[optB88-vdW on rev-vdW-DF2 geometries] Co(0001) (clean surface), ordered monolayer of the alkyne C10H18 (R-C≡CH → RCC* + ½ H2, R = octyl), 5.44 × 10¹⁴ molecules/cm², 2 per cell (remark: not checked against measurements; uncertain by about 0.2 μB): FM slab spin moment difference, coated minus uncoated = -1.7 μB per molecule